* rhombohedral LiLaMn2O6 [R32, No. 155]: r2SCAN largest atomic moment 2.38 μB, magnetisation 0.00 T, lead of parallel spins over the best other order -56 meV per magnetic atom